First-principles data

1. bare Si(100), with buckled dimers (p(2×2)), reaction BCl3 → BCl2* + Cl* (dissociative adsorption), 1.18 nm² surface cell: r2SCAN+rVV10 change in the cell's outward dipole (with the products adsorbed, from the surface before the step) -0.08 e Å